DFT results

At the HSE level, PdNb$_2$TeSe$_5$ (space group Cm) (remark: doubtful: it includes the strain energy of another functional's geometry) shows an energy of mixing from PdNb2Se6 and PdNb2Te6 in the C2/m structure of -5.501 meV/atom.